[r2SCAN] orthorhombic Ga2NiCa(010) slab (space group Cmcm, orthorhombic), Ca termination above 2 Ga: workfunction = 2.40 eV
[r2SCAN] tetragonal Mn3Ti5(001) slab (space group P4/mmm, tetragonal), Ti termination above Mn: workfunction = 3.55 eV
[r2SCAN] β-ZrSi(111) slab, Si termination above Zr: workfunction = 4.12 eV
[r2SCAN+rVV10] tetragonal Bi3Ba7O2(103) slab (space group I4/mmm, tetragonal), Bi termination above Ba: workfunction = 2.19 eV
[r2SCAN] monoclinic NiFeP6(001) slab (space group C2/m, monoclinic), a half layer of P termination above 2 P: workfunction = 5.03 eV
[r2SCAN+rVV10] monoclinic Cu2Ba3As4(100) slab (space group C2/m, monoclinic), a half layer of Ba termination above As: workfunction = 2.42 eV
[r2SCAN] SrPdCuAl (space group R3m), (10-11) surface, ending in Al over Pd: workfunction = 4.13 eV
[r2SCAN] trigonal Cu2YLaSi2(0001) slab (space group P-3m1, trigonal), a half layer of La termination above CuSi: workfunction = 1.98 eV
[r2SCAN] rhombohedral Sc2SeS(10-11) slab (space group R3m, rhombohedral), Sc termination above S: workfunction = 3.25 eV
[r2SCAN] tetragonal AgPt5Si(101) slab (space group P4/mmm, tetragonal), a half layer of Pt termination above Pt and Pt: workfunction = 5.12 eV
[r2SCAN] CsCl-type MgY(111) slab, Y termination above Mg: workfunction = 2.73 eV
[r2SCAN] cubic FeCo3S4(111) slab (space group P-43m, cubic), 3 Co termination above 4 S: workfunction = 5.29 eV
[r2SCAN] cubic IrInBa2O6(100) slab (space group Fm-3m, cubic), O termination above 2 Ba: workfunction = 2.41 eV
[r2SCAN] tetragonal RuNiHf2Sb2(001) slab (space group I-42d, tetragonal), Hf2Sb2 termination above NiRu: workfunction = 3.36 eV
[r2SCAN] Ca5Pd2In (space group I4/mcm), (001) surface, ending in In over 2 Ca: workfunction = 4.14 eV
[r2SCAN] Mg3Ta2Al18 (space group Fd-3m), (100) surface, ending in MgAl4 over 2 Al: workfunction = 3.96 eV
[r2SCAN] MgZr4C3 (space group R-3m), (10-11) surface, ending in Zr over C, Zr, Zr, C and C: workfunction = 3.16 eV
[r2SCAN] orthorhombic In4NiLa(010) slab (space group Cmcm, orthorhombic), 2 In termination above In: workfunction = 4.02 eV
[r2SCAN] tetragonal Au2TbSi2(101) slab (space group I4/mmm, tetragonal), a half layer of Tb termination above Au: workfunction = 3.41 eV
[r2SCAN] tetragonal CuPd3Sc4(001) slab (space group P4/mmm, tetragonal), Sc termination above Pd, Sc, Pd, Sc and Pd: workfunction = 3.71 eV
[r2SCAN] Ni3Sb (space group Pmmn), (001) surface, ending in NiSb over 2 Ni: workfunction = 4.67 eV
[r2SCAN] cubic In14Co7Zr9(100) slab (space group Fm-3m, cubic), a half layer of In termination above Co: workfunction = 4.26 eV
[r2SCAN] tetragonal Pd5SbAs(100) slab (space group P4/mmm, tetragonal), Pd2Sb termination above Pd3As: workfunction = 4.44 eV
[r2SCAN] orthorhombic CuZrHfSi4(010) slab (space group Cmcm, orthorhombic), Si termination above Hf: workfunction = 4.20 eV
[r2SCAN] hexagonal V6SrO11(10-11) slab (space group P6_3/mmc, hexagonal), 3 O (out of 4 O) termination above V and VO4: workfunction = 4.66 eV
[r2SCAN+rVV10] wurtzite BiIn(10-11) slab, In termination above Bi: workfunction = 4.56 eV
[r2SCAN] hexagonal SnMn(0001) slab (space group P6/mmm, hexagonal), Mn3Sn termination above 2 Sn: workfunction = 4.39 eV
[r2SCAN] rhombohedral BiSr3O6(11-23) slab (space group R-3, rhombohedral), O termination above Bi: workfunction = 5.61 eV
[r2SCAN+rVV10] monoclinic Sc4GeTe4(001) slab (space group C2/m, monoclinic), Te termination above Sc: workfunction = 4.93 eV
[r2SCAN] CuAl2-type FeGe2(100) slab, Ge termination above Fe: workfunction = 4.88 eV
[r2SCAN] Ca4Pt3Au (space group P4/mmm), (101) surface, ending in 2 Ca over 2 Pt: workfunction = 2.48 eV
[r2SCAN] oxyvanite (V3O5), (10-1)-oriented surface, O termination above O and V: workfunction = 5.27 eV